[r²SCAN] AuVO₃ [Fmmm, no. 69]: ΔEf = -1.7 eV atom⁻¹
[r²SCAN+rVV10] HgCdAs4 [F222]: ΔEf = 0.0 eV atom⁻¹
[r²SCAN+rVV10] AsTe₂ [P2₁/c, no. 14]: ΔEf = 0.0 eV atom⁻¹
[r²SCANh] CuBeO₂ [P4₂/mmc, no. 131]: ΔEf = -1.9 eV atom⁻¹
[r²SCAN+U] Tl₃Cu₂V₂O₈ [P-1, no. 2]: ΔEf = -1.6 eV atom⁻¹
[r²SCAN] YHfZrPt₂AuSb₄ [I2₁2₁2₁, no. 24]: ΔEf = -0.8 eV atom⁻¹
[r²SCAN] BiRhO₃ [Pnma, no. 62]: ΔEf = -1.1 eV atom⁻¹
[HSE06] ScTi(BO₃)₂ [P-1, no. 2]: ΔEf = -3.0 eV atom⁻¹
[HSE06+D3] Ge(TeO₃)₂ [P-3, no. 147]: ΔEf = -1.1 eV atom⁻¹
[r²SCAN+rVV10] Hg₃ZnAu₈O₁₆ [P-4m2, no. 115]: ΔEf = -0.3 eV atom⁻¹
[r²SCAN] BaNiH3 [Pm-3m]: ΔEf = -0.4 eV atom⁻¹
[r²SCAN] Pd₂Te [Pnma, no. 62]: ΔEf = -0.3 eV atom⁻¹